DFT results

adsorbed HF on Mo(321) with preadsorbed F at 10.8 atoms/nm², periodic surface cell of 1.11 square nanometres | r2SCAN+rVV10//rev-vdW-DF2 (remark: the same calculation in rev-vdW-DF2 missed its lab check on clean surfaces; it binds differently on the clean surface) | change in adsorption energy from the clean surface (positive if weaker) 0.32 eV
Ru(acac)(CO)2 adsorbed on Ru(0001) precovered with 15.7 Si per nm², 1.59 nm² cell, acac: acetylacetonate | rev-vdW-DF2 (remark: this method missed its lab check on clean surfaces; the search may have missed a lower arrangement of the layer; it binds differently on the clean surface) | change in adsorption energy from the clean surface (positive if weaker) 0.15 eV